When Pb3As2Te6 [R-3m, rhombohedral] is calculated with r²SCAN+rVV10 shifted to the HSE06 gap, the refractive index at 589 nm (across c) is 4.51 and the refractive index at 589 nm (along c) is 5.05. When Sr4RuNbO8 [Cmmm, orthorhombic] is calculated with r²SCAN shifted to the HSE06 gap, the refractive index at 589 nm (along a) is 1.92, the refractive index at 589 nm (along b) is 2.18 and the refractive index at 589 nm (along c) is 1.97. When C2H9BKN [P21/c] is calculated with r²SCAN+rVV10 shifted to the HSE06 gap, the refractive index at 589 nm (at 16° from a) is 1.56, the refractive index at 589 nm (at 22° from c) is 1.58 and the refractive index at 589 nm (along b) is 1.59. When GeBr4 [P21/c] is calculated with r²SCAN+rVV10 shifted to the HSE06 gap, the refractive index at 589 nm (at 5° from c) is 1.92, the refractive index at 589 nm (nearly perpendicular to the bc plane) is 1.92 and the refractive index at 589 nm (along b) is 1.93.